Computed values

Formula; Symmetry; System; observed; Functional; Remark; Result
CdF₆RbSb; P312, #149; -; -; HSE06+BSE; -; "Eb^exc of the direct-exciton ground state 1.763 eV; energy of the lowest optically active exciton 3.321 eV; index of refraction at 589 nm (excitons included) 1.786"
ilmenite-type MnNiO₃; -; biaxially strained by -1% in the (0001) plane; -; HSE06+BSE; -; "Eb^exc of the direct-exciton ground state 0.978 eV; energy of the lowest optically active exciton 2.587 eV"
scheelite O₄SrW; -; -; refractive index 1.8719 (at 589 nm, along c); HSE06+BSE; -; "Eb^exc of the direct-exciton ground state 1.814 eV; energy of the lowest optically active exciton 4.596 eV; index of refraction at 589 nm (excitons included) 1.948"
MgHfO3; Cmcm; -; -; HSE06+BSE; -; "Eb^exc of the direct-exciton ground state 0.738 eV; index of refraction at 589 nm (excitons included) 2.039"
CaO₆SiTe; P-6c2, #188; uniaxial strain ∥ [0001]: +1.5%; -; HSE06+BSE; -; "Eb^exc of the direct-exciton ground state 1.193 eV; energy of the lowest optically active exciton 4.735 eV; index of refraction at 589 nm (excitons included) 1.887"
Li₃PSSe₃; Cm, #8; -; -; HSE06+BSE; -; Eb^exc of the direct-exciton ground state 0.676 eV
Cl₆Rb₂S; Fm-3m, #225; with the lattice vectors of Rb₂SeCl₆; -; HSE06+BSE; -; "Eb^exc of the direct-exciton ground state 1.186 eV; energy of the lowest optically active exciton 2.374 eV"
CaMgSF2; P4mm; -; -; HSE06+BSE; -; "Eb^exc of the direct-exciton ground state 0.475 eV; energy of the lowest optically active exciton 4.291 eV; index of refraction at 589 nm (excitons included) 1.981"
Br₄ClILa₂; Amm2, #38; at 4 GPa; -; HSE06+BSE; doubtful; "Eb^exc of the direct-exciton ground state 0.527 eV; index of refraction at 589 nm (excitons included) 2.299"
BeS; P-3m1, #164; -; -; HSE06+BSE; -; "Eb^exc of the direct-exciton ground state 0.692 eV; energy of the lowest optically active exciton 5.265 eV; index of refraction at 589 nm (excitons included) 2.321"
MoO₄Zn; P2/c, #13; uniaxial strain ∥ [001]: -1.5%; -; HSE06+BSE; -; "Eb^exc of the direct-exciton ground state 0.514 eV; energy of the lowest optically active exciton 3.312 eV; index of refraction at 589 nm (excitons included) 2.406"
KCN; Pmmn; -; KCN (cubic, Fm-3m): refractive index 1.41 (at 589 nm); HSE06+BSE; -; "Eb^exc of the direct-exciton ground state 3.262 eV; energy of the lowest optically active exciton 3.894 eV; index of refraction at 589 nm (excitons included) 1.552"
zircon-type LuO₄P; -; uniaxial strain ∥ [001]: +1.5%; unstrained LuO4P (I41/amd): refractive index 1.855 (at 589 nm, along c); HSE06+BSE; doubtful; "Eb^exc of the direct-exciton ground state 1.976 eV; energy of the lowest optically active exciton 5.994 eV; index of refraction at 589 nm (excitons included) 1.868"
HfN₂OZr; I4mm, #107; at 9 GPa; -; HSE06+BSE; -; "Eb^exc of the direct-exciton ground state 0.336 eV; energy of the lowest optically active exciton 2.940 eV; index of refraction at 589 nm (excitons included) 2.490"
MgO; P42/mnm; -; "MgO (Fm-3m): exciton binding energy 80 meV, or 0.08 eV; MgO (fcc, Fm-3m): refractive index 1.736 (at 589 nm)"; HSE06+BSE; -; "Eb^exc of the direct-exciton ground state 0.622 eV; index of refraction at 589 nm (excitons included) 1.782"
ScInW2O8; P-3m1; -; -; HSE06+BSE; -; "Eb^exc of the direct-exciton ground state 1.048 eV; energy of the lowest optically active exciton 3.879 eV; index of refraction at 589 nm (excitons included) 2.064"